Calculations on the (11-20) Zn4CdS3Te2 surface (R3m, rhombohedral) (film 8.3 angstroms in thickness) with DFT-HSE06 yield a calculated electronic band gap of 2.6 eV.

Calculations on Al3As2Sb (Imm2, orthorhombic) with HSE06@PBE yield a calculated electronic band gap of 1.7 eV.

With DFT-PBE, we obtain for the (100) ordered W0.6Mo0.4 surface (C2/m, monoclinic) (film 19.5 angstroms in thickness) a calculated electronic band gap of 0.0 eV.

With AM05, we obtain for the (100) In5N4As surface (Imm2, orthorhombic) (film 3.7 angstroms in thickness) a calculated electronic band gap of 1.4 eV.

Calculations on Au3PS3 (R3c) with DFT-r2SCAN yield a calculated electronic band gap of 1.8 eV.

With DFT-PBE, we obtain for the (100) ordered Hf0.5Ti0.5O2 surface (Pmn21, orthorhombic) (film 5.8 angstroms in thickness) a calculated electronic band gap of 4.1 eV. Experimentally, Hf0.5Ti0.5O2 (orthorhombic, Pbcn) has an optical gap of 3.42 eV (nanostructure, nanocrystalline sputtered film, allowed indirect transition, optical transmission).

With rSCAN, we obtain for the (11-20) ordered AlP0.5As0.5 surface (R3m, rhombohedral) (film 5.9 angstroms in thickness) a calculated electronic band gap of 0.5 eV.

With HSE06@PBE, we obtain for the (001) α-cristobalite SiO2 surface (film 5.3 angstroms in thickness) a calculated electronic band gap of 5.2 eV. In experiments on bulk SiO2 (phase not stated), the band gap is 9.0 eV (300 K).

Calculations on the (11-20) surface of MgZn4S5 (R3m) (3.9 Å film) with DFT-PBEsol yield a calculated electronic band gap of 3.1 eV.

Calculations on AgPS3 (C2/m, monoclinic) with HSE06@PBE yield a calculated electronic band gap of 2.5 eV.

With PBE+D3(BJ)+SOC, we obtain for Al3Ag intermetallic (Pm-3m, cubic) a calculated electronic band gap of 0.0 eV.

Calculations on cesium rubidium oxide (Cs5RbO6) (Imm2, orthorhombic) with HSE06@PBE yield a calculated electronic band gap of 3.4 eV.

Calculations on the (11-20) CoPdOSe surface (R3m, rhombohedral) (film 9.5 angstroms in thickness) with DFT-PBE yield a calculated electronic band gap of 0.0 eV.

With HSE06@PBE, we obtain for an atomically thin sheet of GaInSSe (R3m, rhombohedral) (4-layer slab) a calculated electronic band gap of 1.1 eV.

With DFT-HSE06, we obtain for an atomically thin sheet of ordered Hf0.5Zr0.5S2 (P2/m, monoclinic) (1 ML) a calculated electronic band gap of 1.9 eV.

With DFT-PBE, we obtain for SrAl4 intermetallic (I4/mmm, tetragonal) a calculated electronic band gap of 0.0 eV.